Calculated properties

the reaction CH3CH2OH* → CH3CHOH* + H* on Ru(0001) precovered with 2.5 acac per nm², 1.59 nm² cell, acac: acetylacetonate; harmonic transition-state theory on RPBE//rev-vdW-DF2 (remark: the reactant is unbound in this method, so this means little); log10 of the forward rate constant in s⁻¹ at 200 °C: 5.3; log10 of the forward rate constant in s⁻¹ at 300 °C: 6.7; log10 of the forward rate constant in s⁻¹ at 400 °C: 7.6
the reaction Ti(cyclo[CCHCHCHCH])(CH3)2(Cp)* → Ti(CH3)2(Cp)* + cyclo[CCHCHCHCH]* on Si/Ti-terminated Ti5Si3(0001); harmonic transition-state theory on rev-vdW-DF2 (remark: this method missed its lab check on barriers; the program warned about an electronic state; an adsorbate's ring lies on the surface, and has nearly left its metal); log10 of the forward rate constant in s⁻¹ at 200 °C: -0.4; log10 of the forward rate constant in s⁻¹ at 300 °C: 2.0; log10 of the forward rate constant in s⁻¹ at 400 °C: 3.7
splitting of surface-bound CH3O into surface-bound CH3 and one oxygen adatom on the molybdenum/silicon-terminated (110) face of tetragonal MoSi2; harmonic transition-state theory on RPBE//rev-vdW-DF2; log10 of the forward rate constant in s⁻¹ at 200 °C: -1.8; log10 of the forward rate constant in s⁻¹ at 300 °C: 0.7; log10 of the forward rate constant in s⁻¹ at 400 °C: 2.5; base-10 logarithm of the per-site reverse rate constant in s⁻¹ at 300 °C and unit coverages: -3.7
SiH4(ads) → SiH3(ads) + H(ads) on Ir(211) with 1.6 nm⁻² of preadsorbed hexafluoroacetylacetonate, 1.82 nm² cell, hfac: hexafluoroacetylacetonate; harmonic transition-state theory on optB88-vdW//rev-vdW-DF2 (remark: the same calculation in rev-vdW-DF2 missed its lab check on clean surfaces' barriers; it may split as it lands; the saddle is mainly another motion than the bond's breaking; may be too fast, as any rise to the separated fragments isn't counted; a reactant or product has no intact minimum); log10 of the forward rate constant in s⁻¹ at 200 °C: 8.3; log10 of the forward rate constant in s⁻¹ at 300 °C: 8.8; log10 of the forward rate constant in s⁻¹ at 400 °C: 9.1
reaction Rh(cod)(Cp)* → Rh(cod)* + (Cp)* on Rh(211), cod: 1,5-cyclooctadiene; harmonic transition-state theory on optB88-vdW//rev-vdW-DF2 (remark: the same calculation in rev-vdW-DF2 missed its lab check on barriers; an adsorbate's ring lies on the surface, and has nearly left its metal); log10 of the forward rate constant in s⁻¹ at 200 °C: 11.5; log10 of the forward rate constant in s⁻¹ at 300 °C: 11.8; log10 of the forward rate constant in s⁻¹ at 400 °C: 12.0
the reaction CH3C(C)C(C)CH3* → CH3C(C)C(C)CH2* + H* on Al/Ru-terminated RuAl(110); harmonic transition-state theory on RPBE//rev-vdW-DF2; log10 of the forward rate constant in s⁻¹ at 200 °C: 0.3; log10 of the forward rate constant in s⁻¹ at 300 °C: 2.4; log10 of the forward rate constant in s⁻¹ at 400 °C: 3.8; base-10 logarithm of the per-site reverse rate constant in s⁻¹ at 300 °C and unit coverages: 6.3
reaction Al(N(CH3)2)2(Me-amd)* → Al(N(CH3)2)2* + Me-amd* on Al/Cu-terminated η2-CuAl(001) (axes b < c < a), Me-amd: N,N'-dimethylacetamidinate; harmonic transition-state theory on r2SCAN+rVV10//rev-vdW-DF2 (remark: the same calculation in rev-vdW-DF2 missed its lab check on barriers; the barrier may be too low, as DFT didn't follow the whole path); log10 of the forward rate constant in s⁻¹ at 200 °C: 4.1; log10 of the forward rate constant in s⁻¹ at 300 °C: 5.9; log10 of the forward rate constant in s⁻¹ at 400 °C: 7.1; base-10 logarithm of the per-site reverse rate constant in s⁻¹ at 300 °C and unit coverages: 0.3; log10 of the probability of reaction per surface impingement from the gas at 300 °C: 0.0
the reaction MoF6* → MoF5* + F* on Mo(110) precovered with 10.7 CO per nm², 1.12 nm² cell; harmonic transition-state theory on r2SCAN+rVV10//rev-vdW-DF2 (remark: the same calculation in rev-vdW-DF2 missed its lab check on clean surfaces' barriers; may be too fast, as any rise to the separated fragments isn't counted); log10 of the forward rate constant in s⁻¹ at 200 °C: 9.4; log10 of the forward rate constant in s⁻¹ at 300 °C: 9.9; log10 of the forward rate constant in s⁻¹ at 400 °C: 10.2
the reaction Ni(iPr-amd)2* + H* → Ni(iPr-amd)* + HiPr-amd* on Ni/Si-terminated NiSi(111), HiPr-amd: N,N'-diisopropylacetamidine, iPr-amd: N,N'-diisopropylacetamidinate; harmonic transition-state theory on optB88-vdW//rev-vdW-DF2 (remark: the same calculation in rev-vdW-DF2 missed its lab check on barriers; the surface itself rearranges); log10 of the forward rate constant in s⁻¹ at 200 °C, per site at unit coverages: 2.8; log10 of the forward rate constant in s⁻¹ at 300 °C, per site at unit coverages: 4.8; log10 of the forward rate constant in s⁻¹ at 400 °C, per site at unit coverages: 6.1; base-10 logarithm of the per-site reverse rate constant in s⁻¹ at 300 °C and unit coverages: -12.1
CH2OH(a) → HCHO(a) + H(a) on the Al-terminated (100) face of NiAl; harmonic transition-state theory on r2SCAN+rVV10//rev-vdW-DF2 (remark: the same calculation in rev-vdW-DF2 missed its lab check on barriers); log10 of the forward rate constant in s⁻¹ at 200 °C: 8.3; log10 of the forward rate constant in s⁻¹ at 300 °C: 9.1; log10 of the forward rate constant in s⁻¹ at 400 °C: 9.6; base-10 logarithm of the per-site reverse rate constant in s⁻¹ at 300 °C and unit coverages: 0.2
step HF* → F* + H* on the Si-terminated TaSi2(10-12) surface with a F precoverage of 19.6 nm⁻², 1.53 nm² cell; harmonic transition-state theory on r2SCAN+rVV10//rev-vdW-DF2 (remark: the same calculation in rev-vdW-DF2 missed its lab check on clean surfaces' barriers; the surface itself rearranges; the layer rearranges into a lower form than its reference; the layer has a lower arrangement that the search missed; counts from the reactant's rearranged layer; the top may be too high, as its layer is in a higher form than the reactant's; may include a further rebuilding of the surface; a lower path, on which other bonds change too, may exist); log10 of the forward rate constant in s⁻¹ at 200 °C: -12.4; log10 of the forward rate constant in s⁻¹ at 300 °C: -8.0; log10 of the forward rate constant in s⁻¹ at 400 °C: -4.9
reaction ScCp2Cl* → ScCp2* + Cl* on Al/Sc-terminated Al3Sc(111) precovered with 2.5 (Cp) per nm², 2.03 nm² cell; harmonic transition-state theory on optB88-vdW//rev-vdW-DF2 (remark: the same calculation in rev-vdW-DF2 missed its lab check on clean surfaces' barriers; an adsorbed state may be short-lived; the surface itself rearranges; may be too fast, as any rise to the separated fragments isn't counted); log10 of the forward rate constant in s⁻¹ at 200 °C: 3.5; log10 of the forward rate constant in s⁻¹ at 300 °C: 5.0; log10 of the forward rate constant in s⁻¹ at 400 °C: 6.0
dissociation of adsorbed SiH3N(CH3)2 into adsorbed N(CH3)2 and SiH3 on Si-terminated CoSi2(111) with 9.0 preadsorbed Cl atoms per nm², 1.12 nm² cell; harmonic transition-state theory on RPBE//rev-vdW-DF2 (remark: the surface itself rearranges; the layer rearranges into a higher form than its reference, and a lower one may exist; may include a further rebuilding of the surface; a lower path may have been missed; no saddle, and the path may rise further; may be too fast, as any rise to the separated fragments isn't counted; the reactant is unbound in this method, so this means little); log10 of the forward rate constant in s⁻¹ at 200 °C: -18.3; log10 of the forward rate constant in s⁻¹ at 300 °C: -12.9; log10 of the forward rate constant in s⁻¹ at 400 °C: -9.0
the reaction Al(CH3)F* → AlF* + CH3* on Al-terminated D023-ZrAl3(110); harmonic transition-state theory on r2SCAN+rVV10//rev-vdW-DF2 (remark: the same calculation in rev-vdW-DF2 missed its lab check on barriers); log10 of the forward rate constant in s⁻¹ at 200 °C: 6.9; log10 of the forward rate constant in s⁻¹ at 300 °C: 7.9; log10 of the forward rate constant in s⁻¹ at 400 °C: 8.6; base-10 logarithm of the per-site reverse rate constant in s⁻¹ at 300 °C and unit coverages: 12.5
CH4* scission to CH3* + H* on Si-terminated Mo3Si (110) precovered by 7.4 CH3 nm⁻², 1.35 nm² cell; harmonic transition-state theory on r2SCAN+rVV10//rev-vdW-DF2 (remark: the same calculation in rev-vdW-DF2 missed its lab check on clean surfaces' barriers; the layer has a lower arrangement that the search missed; the barrier may be too high, as the path starts above the reactants' lowest state; the layer rearranges into a higher form than its reference, and a lower one may exist); log10 of the forward rate constant in s⁻¹ at 200 °C: -2.3; log10 of the forward rate constant in s⁻¹ at 300 °C: -0.3; log10 of the forward rate constant in s⁻¹ at 400 °C: 1.2; common logarithm of the reaction probability per surface collision from the gas phase at 300 °C, layer blocking not included: -11.8
the reaction Al(CH3)3* → Al(CH3)2* + CH3* on Al-terminated θ-CuAl2(001) precovered with 2.2 Me-amd per nm², 1.83 nm² cell, Me-amd: N,N'-dimethylacetamidinate; harmonic transition-state theory on rev-vdW-DF2 (remark: this method missed its lab check on clean surfaces' barriers; the layer has a lower arrangement that the search missed); log10 of the forward rate constant in s⁻¹ at 200 °C: 6.8; log10 of the forward rate constant in s⁻¹ at 300 °C: 7.6; log10 of the forward rate constant in s⁻¹ at 400 °C: 8.1; base-10 logarithm of the per-site reverse rate constant in s⁻¹ at 300 °C and unit coverages: 5.7; common logarithm of the reaction probability per surface collision from the gas phase at 300 °C, layer blocking not included: -0.6
Cl transfer from adsorbed SiClCH3 to the Si/Ti-terminated C54-TiSi2(131) surface (unit cell with a < b < c) to give SiCH3* and Cl*; harmonic transition-state theory on rev-vdW-DF2 (remark: this method missed its lab check on barriers); log10 of the forward rate constant in s⁻¹ at 200 °C: 11.4; log10 of the forward rate constant in s⁻¹ at 300 °C: 11.5; log10 of the forward rate constant in s⁻¹ at 400 °C: 11.6; base-10 logarithm of the per-site reverse rate constant in s⁻¹ at 300 °C and unit coverages: 2.8
reaction SiH3CH3* → SiH2CH3* + H* on Si-terminated MnP-type RhSi(011) (axes b < a < c) precovered with 4.4 CH2CHCH2 per nm², 1.58 nm² cell; harmonic transition-state theory on rev-vdW-DF2 (remark: this method missed its lab check on clean surfaces' barriers; the barrier may be too high, as the path starts above the reactants' lowest state; the saddle is mainly another motion than the bond's breaking); log10 of the forward rate constant in s⁻¹ at 200 °C: 3.1; log10 of the forward rate constant in s⁻¹ at 300 °C: 4.4; log10 of the forward rate constant in s⁻¹ at 400 °C: 5.3; base-10 logarithm of the per-site reverse rate constant in s⁻¹ at 300 °C and unit coverages: 2.4; common logarithm of the reaction probability per surface collision from the gas phase at 300 °C, layer blocking not included: -8.1
SiH4(ads) → SiH3(ads) + H(ads) on WSi2(112) (tetragonal, Si termination, O precoverage 14.5 nm⁻²), 1.24 nm² cell; harmonic transition-state theory on r2SCAN+rVV10//rev-vdW-DF2 (remark: the same calculation in rev-vdW-DF2 missed its lab check on clean surfaces' barriers; the surface itself rearranges; the layer has a lower arrangement that the search missed; the barrier may be too high, as the path starts above the reactants' lowest state; the layer rearranges into a higher form than its reference, and a lower one may exist; may include a further rebuilding of the surface); log10 of the forward rate constant in s⁻¹ at 200 °C: -11.8; log10 of the forward rate constant in s⁻¹ at 300 °C: -7.6; log10 of the forward rate constant in s⁻¹ at 400 °C: -4.7